{"formula": "titanium tritelluride (TiTe3)", "sg": "P21/m", "xc": "HSE06+D3(BJ)", "N(E) within ~0.2 eV of EF [states/eV per atom]": 0.218}
{"formula": "GdSc2ZnN", "sg": "P4/mmm", "xc": "PBEsol", "lowest zone-centre optic mode frequency (negative when imaginary) [1/cm]": 90.52}
{"formula": "PrBiSe3", "sg": "Cmcm", "xc": "PET-OMat-S (machine-learned potential)", "lowest zone-centre optic mode frequency (negative when imaginary) [1/cm]": 31.61}
{"formula": "VMnFeMg", "sg": "P4/nmm", "xc": "r²SCAN", "remark": "doubtful", "net spin moment [Bohr magnetons per atom]": 1.1}
{"formula": "SrHg2InBi", "sg": "C2/m", "case": "+1% equibiaxial strain in (010)", "xc": "PBEsol", "E_strained − E_unstrained [meV per atom]": 0.840, "mean in-plane stress σ∥ (positive = tensile) [GPa]": 0.391}
{"formula": "ordered TiS0.5Se1.5", "sg": "Pmm2", "case": "with the lattice vectors of V2SSe3", "xc": "r2SCAN+rVV10", "remark": "doubtful: so small a gap may close between the k-points", "calculated energy band gap [eV]": 0.0}
{"formula": "HgClI", "sg": "P21/m", "xc": "rev-vdW-DF2", "remark": "without LO-TO splitting", "maximum zone-center phonon frequency (no LO-TO splitting) [1/cm]": 267}
{"formula": "Ba2LuInAu2Te6", "sg": "C2/m", "xc": "r²SCAN", "remark": "doubtful: it includes the strain energy of another functional's geometry", "ΔHf [eV/atom]": -1.1}
{"formula": "In6O", "sg": "R-3m", "xc": "MACE-MPA-0 (machine-learned potential)", "remark": "without LO-TO splitting", "maximum zone-center phonon frequency (no LO-TO splitting) [1/cm]": 417}
{"formula": "Nd2MnIr2", "sg": "C2/m", "case": "with the lattice vectors of La2MnIr2", "xc": "PBEsol", "mean nearest-neighbour (NN) spacing [Å]": 2.737, "average distance from the Nd site to its 15 nearest neighbors [Å]": 3.329}
{"formula": "CuSnBi", "sg": "R-3m", "xc": "rVV10", "remark": "without LO-TO splitting", "maximum zone-center phonon frequency (no LO-TO splitting) [1/cm]": 143}
{"formula": "Hf3VCo4", "sg": "P4/mmm", "xc": "N12", "V/N [Å³ per atom]": 14}